First-principles data

According to one-shot HSE06 on r²SCAN+rVV10 orbitals and geometries, a substrate-free Hf0.5Zr0.5O2 film 6 cation layers thick, cut parallel to the (001) plane of the monoclinic P21/c crystal (Hf and Zr in alternate planes, 2×1 cell, bare, doped with 1 Mg for Hf and 1 O vacancy per 53 Å² cell, dopants in the second cation layer at the face with the lower vacuum level before doping) (remark: the same calculation in r2SCAN+rVV10 missed its lab check) has a segregation energy relative to the film centre, negative if favourable of -0.691 eV per Mg.